Computed values

orthorhombic W₂MoO₉ (space group Cmmm, orthorhombic), +1% biaxial strain in the (001) plane / DFT (PBEsol) / E(ε) − E(0) 3.866 meV atom⁻¹ / direction-averaged in-plane stress σ_ip (positive for tension) 4.446 GPa
trigonal ordered Si₀.₅Ge₀.₂₅Sn₀.₂₅ (space group P3m1, trigonal), -1.5% uniaxial strain along [11-20] / DFT-LDA / cell volume per atom 23.3 Å³ per atom
PrNi2Si3 (space group P6/mmm) / DFT (PBEsol) / lattice parameter a 5.104 angstrom / cell length c 3.771 angstrom / density 6.684 g/cm3 / average distance from each atom to its closest neighbor 2.485 angstrom
monoclinic VNbO₄ (space group P2₁, monoclinic) / r²SCAN+D3(BJ)-ATM / net magnetization 0.33 μB/atom